DFT results

formula  system  theory  remark  core-level Ru 3d5/2 binding-energy shift (relative to the substrate's own line) [eV]  initial-state part of the Ru 3d5/2 shift (relative to the substrate's own line) [eV]  final-state (screening) part of the Ru 3d5/2 shift (relative to the substrate's own line) [eV]
RuAl(110) (clean surface)  surface Ru atom (bonded to 6 Al and 4 Ru, and to O and C of the adsorbate; 0.1 Å above the adsorbate-free surface's top heavy atom; one of 4 alike) beside intact adsorbed Cr(CO)6, adsorbed at a surface density of 1.00 × 10¹⁴ per cm²  r2SCAN ΔSCF on r2SCAN+rVV10 geometries  its lab check passed, but had no case like this; at best metastable, as a reacted form is lower  0.33  0.36  -0.03